LaO2 (C2/m) / PET-OMat-S (machine-learned potential) / relative energy vs. the Immm polymorph: -64.78 meV per atom